Calculated properties

According to r2SCAN, cubic Mo₄Na₃O₁₂Sr (Im3̄m, No. 229) has a site magnetic moment (max.) of 0.10 μ_B, a net magnetization of 0.04 T and an absolute spin polarisation at the Fermi level of 1 %.